Calculated properties

crystal, symmetry, system, theory, remark, result
Ge2SeTe, Pmc21, "sheet, 3 layers", r2SCAN+rVV10, "doubtful: the cells may differ in a second way, such as a distortion that only some of them made, so their differences needn't come from the stated change", mean spacing of neighbouring layers 6.017 Å
hexagonal SrMgZn, "P6̄m2, #187", "(112̄0) surface plane, 4.8 Å slab", DFT (PBEsol), -, surface energy γ 0.63 J/m^2
rhombohedral BaMg₂Ag₄Zn, "R3̄m, #166", -, hybrid DFT (HSE06), -, average DOS within approximately ±0.4 eV of the Fermi level 0.370 states/eV per atom
rhombohedral MgPb₃S₄, "R3̄m, #166", "(101̄0) surface plane, 5.8 Å slab", DFT (PBEsol), -, surface energy γ 0.52 J/m^2